Simulation summary

At the DFT-PBEsol level, SrMg₂BiSb in Cmcm (remark: doubtful: the cell and its end members may not have kept one structure) shows a mixing energy relative to SrMg₂Bi₂ and SrMg₂Sb₂ in the I4/mmm structure of 1.193 meV per atom.